{"compound": "Zn at the Σ5 (310)[001] symmetric tilt grain boundary of Ir (fcc)", "system": "substituted for Ir, areal solute concentration 1.07 atoms/nm²", "method": "PBEsol + Landauer transport", "remark": "the same calculation in r2SCAN missed its lab check on pure metals' clean boundaries; may not be converged", "solute-induced increase in specific grain boundary resistance [fΩ m²]": -0.002, "area-specific resistance [fΩ m²]": 0.782, "mean electron reflection probability [%]": 61.7, "Landauer–Büttiker conductance per unit area [×10¹⁵ S/m²]": 0.7888}
{"compound": "W at the Σ3 (112)[1-10] symmetric tilt grain boundary in fcc Rh", "system": "substituting for Rh, 2.83 solute atoms per nm²", "method": "PBEsol + Landauer transport", "remark": "the same calculation in r2SCAN missed its lab check on pure metals' clean boundaries; the solute hardly binds there; the solute's site lies off the boundary plane; may not be converged", "solute-induced increase in specific grain boundary resistance [fΩ m²]": 0.070, "area-specific resistance [fΩ m²]": 0.456, "mean electron reflection probability [%]": 51.2, "Landauer–Büttiker conductance per unit area [×10¹⁵ S/m²]": 1.123}
{"compound": "Cu at the Σ5 (310)[001] symmetric tilt grain boundary in bcc W", "system": "substituting for W, 6.3 solute atoms per nm²", "method": "LAK + Landauer transport", "remark": "the same calculation in r2SCAN missed its lab check on pure metals' clean boundaries; the solute changed the boundary's structure; the functionals differ widely on the added resistance; may not be converged", "solute-induced increase in specific grain boundary resistance [fΩ m²]": 0.2, "area-specific resistance [fΩ m²]": 1.48, "mean electron reflection probability [%]": 53.1, "Landauer–Büttiker conductance per unit area [×10¹⁵ S/m²]": 0.3589}
{"compound": "Ru substituting for Cu at the Σ5 (310)[001] symmetric tilt grain boundary in θ-CuAl2", "system": "GB solute coverage = 2.2 atoms nm⁻²", "method": "LAK + Landauer transport", "remark": "the same calculation in r2SCAN missed its lab check on pure metals' clean boundaries; may include another fault beside the boundary; the solute hardly binds there; the solute's site lies off the boundary plane; may not be converged", "solute-induced increase in specific grain boundary resistance [fΩ m²]": 0.22, "area-specific resistance [fΩ m²]": 0.744, "mean electron reflection probability [%]": 40.3, "Landauer–Büttiker conductance per unit area [×10¹⁵ S/m²]": 0.5416}
{"compound": "F at the Σ17 (410)[001] symmetric tilt grain boundary in fcc Cu", "system": "substituted for Cu, areal solute concentration 3.79 atoms/nm²", "method": "r2SCAN + Landauer transport", "remark": "this method missed its lab check on pure metals' clean boundaries; the solute changed the boundary's structure; may not be converged", "solute-induced increase in specific grain boundary resistance [fΩ m²]": 0.371, "area-specific resistance [fΩ m²]": 0.500, "mean electron reflection probability [%]": 36.2, "Landauer–Büttiker conductance per unit area [×10¹⁵ S/m²]": 0.7242}